Simulation summary

| formula | case | functional | remark | product desorption energy [eV] |
|---|---|---|---|---|
| Si₀.₅Ge₀.₅(100)(2×1) with one Cl per dimer atom | etch step (*Ge)GeCl3 + Cl(g) → *Ge• + GeCl4(g) (Cl• breaking the last Ge-Ge back bond; once the site has reacted with 2 Cl2), Ge site with initial bonds d(Ge–Cl) = 2.17, 2.17 and 2.18 Å, d(Ge–Ge) = 2.57 Å, A_cell = 1.22 nm² | RPBE//r2SCAN+rVV10 | not checked against measurements; includes the strain of a crowded layer; one random arrangement of the alloy | -0.21 |